First-principles data

Q: What does r2SCAN+U give for NaTaVO5 (space group C2/c)?
A: The n-type DOS effective mass is 1.6 m₀, the effective DOS Nc (T = 300 K) is 4.9e+19 cm⁻³, the gap to the next-higher conduction band in the same spin channel is 0.70 eV, the hole effective mass mh* is 17 m₀, the hole density-of-states effective mass is 16 m₀ and the valence-band effective DOS at 300 K is 1.6e+21 cm⁻³.

Q: What does r2SCAN+rVV10 give for Rb2LaNdS4 (space group P2/m)?
A: The n-type DOS effective mass is 0.99 m₀, the effective DOS Nc (T = 300 K) is 2.5e+19 cm⁻³, the energy distance from the lowest conduction band to the next is 0.04 eV, the hole effective mass mh* is 1.2 m₀, the hole density-of-states effective mass is 2.1 m₀ and the valence-band effective DOS at 300 K is 7.5e+19 cm⁻³.

Task: estimate the r²SCAN result for RbY3F10 (space group Fm-3m).
Answer: n-type DOS effective mass 1.3 m₀, effective DOS Nc (T = 300 K) 3.6e+19 cm⁻³, energy distance from the lowest conduction band to the next 0.80 eV, hole effective mass mh* 20 m₀, hole density-of-states effective mass 23 m₀ and valence-band effective DOS at 300 K 2.7e+21 cm⁻³

Task: estimate the r2SCAN+rVV10 result for RbNaAsH (space group P3m1).
Answer: n-type DOS effective mass 0.27 m₀, effective DOS Nc (T = 300 K) 3.4e+18 cm⁻³, energy distance from the lowest conduction band to the next 1.38 eV, hole effective mass mh* 1.6 m₀, hole density-of-states effective mass 2.5 m₀ and valence-band effective DOS at 300 K 9.9e+19 cm⁻³